First-principles data

Task: estimate the r2SCAN+U result for NiTi<sub>2</sub>O<sub>5</sub> (space group C2/c, #15).
Answer: shear modulus μ 85 GPa and Young's modulus (Y) 223 GPa

Task: estimate the DFT-r2SCAN result for NiMn5N5 (space group P4/mmm).
Answer: shear modulus μ 116 GPa and Young's modulus (Y) 293 GPa

Q: What does DFT-r2SCAN give for RbBiO<sub>3</sub> (space group R-3, #148)?
A: The shear modulus μ is 25 GPa and the Young's modulus (Y) is 66 GPa.

Task: estimate the DFT-r2SCAN result for Na<sub>2</sub>Nd<sub>2</sub>TbTe<sub>2</sub>Se<sub>3</sub> (space group R3m, #160).
Answer: shear modulus μ 25 GPa and Young's modulus (Y) 63 GPa

Q: What does DFT-r2SCAN give for Na<sub>4</sub>Pd<sub>2</sub>O (space group Pmma, #51)?
A: The shear modulus μ is 14 GPa and the Young's modulus (Y) is 37 GPa.

Task: estimate the DFT-r2SCAN result for Hf<sub>2</sub>InP (space group P6<sub>3</sub>/mmc, #194).
Answer: shear modulus μ 61 GPa and Young's modulus (Y) 155 GPa

Q: What does DFT-r2SCAN give for Ga<sub>4</sub>GeSi<sub>2</sub>As<sub>6</sub>Se<sub>3</sub> (space group C2, #5)?
A: The shear modulus μ is 34 GPa and the Young's modulus (Y) is 84 GPa.

Task: estimate the DFT-r2SCAN result for Rh<sub>8</sub>ZnSi<sub>3</sub> (space group Pm, #6).
Answer: shear modulus μ 88 GPa and Young's modulus (Y) 234 GPa

Q: What does DFT-r2SCAN give for BeSc<sub>2</sub>S<sub>4</sub> (space group Fd-3m, #227)?
A: The shear modulus μ is 48 GPa and the Young's modulus (Y) is 122 GPa.

Q: What does DFT-r2SCAN give for Li<sub>3</sub>UN<sub>3</sub> (space group Pm-3m, #221)?
A: The shear modulus μ is 85 GPa and the Young's modulus (Y) is 213 GPa.

Task: estimate the DFT-r2SCAN result for Mg4Ti2Ta3N9 (space group C2/m).
Answer: shear modulus μ 170 GPa and Young's modulus (Y) 409 GPa

Task: estimate the DFT-r2SCAN result for Sr<sub>2</sub>ThNb<sub>2</sub>WO<sub>12</sub> (space group C2/c, #15).
Answer: shear modulus μ 33 GPa and Young's modulus (Y) 87 GPa

Q: What does DFT-PBEsol give for V<sub>4</sub>CAs<sub>3</sub> (space group P6<sub>3</sub>/mmc, #194)?
A: The shear modulus μ is 120 GPa and the Young's modulus (Y) is 298 GPa.

Task: estimate the r2SCAN+rVV10 result for CuGa (space group P-6m2, #187).
Answer: shear modulus μ 46 GPa and Young's modulus (Y) 121 GPa

Task: estimate the DFT-r2SCAN result for aluminum oxide (space group C2/m, #12).
Answer: shear modulus μ 72 GPa and Young's modulus (Y) 192 GPa
Measurements on Al2O3 (corundum, R-3c) find a Young's modulus of 380 GPa (synthetic). Measurements on Al2O3 (phase not stated) find a shear modulus of 148.14 GPa.

Task: estimate the DFT-r2SCAN result for VRu<sub>3</sub>C (space group Pm-3m, #221).
Answer: shear modulus μ 165 GPa and Young's modulus (Y) 412 GPa